Crystal, Space group, Functional, Remark, Result
"film of tetragonal CoSn₂(101) on trigonal MgAl₂C₂(10-11), coincidence cell 2", -, r²SCAN+rVV10, this method failed a lab check: work of separation, work per unit area to separate the interface into two free surfaces 0.893 J/m2
"tetragonal InGaAs₂(100) [zincblende (110)]/cubic PbTe(110) interface, coincidence cell 3", -, r²SCAN+rVV10 with HSE06 band edges, -, Ev(InGaAs₂) - Ev(PbTe) 0.318 eV; Ec(InGaAs₂) - Ec(PbTe) 0.492 eV
bilayer with MoTe₂ on top of Mo₀.₂₅W₀.₇₅Se₂, -, r²SCAN+rVV10, -, interlayer adhesion energy 17.2 meV/Å^2; interlayer distance d 3.73 Å; interface dipole energy -0.0298 eV
"film of cubic ZnS(110) on tetragonal SnO₂(110), coincidence cell 2", -, r²SCAN+rVV10, -, work per unit area to separate the interface into two free surfaces 0.760 J/m2; shortest interfacial contact distance 1.67 Å; interface dipole potential -0.995 eV
film of trigonal InSiTe₃(0001) on rhombohedral RbLuS₂(0001), -, r²SCAN+rVV10, -, work per unit area to separate the interface into two free surfaces 0.306 J/m2; shortest interfacial contact distance 3.80 Å; interface dipole potential 2.89 eV
"cubic CdF₂(110)/cubic SrTiO₃(110) interface, coincidence cell 2", -, r²SCAN+rVV10 with HSE06 band edges, -, Ev(CdF₂) - Ev(SrTiO₃) -3.06 eV; Ec(CdF₂) - Ec(SrTiO₃) -1.17 eV
Fddd RuGa2(001) on P-3m1 MgO2H2(0001), -, r²SCAN+rVV10 with HSE06 band edges, -, Ev(RuGa₂) - Ev(MgO₂H₂) 2.13 eV; Ec(RuGa₂) - Ec(MgO₂H₂) -3.82 eV
RaGeS3, P21/c, "HSE06 with spin-orbit coupling where it matters, over all directions", -, electron band mass 0.96 m_0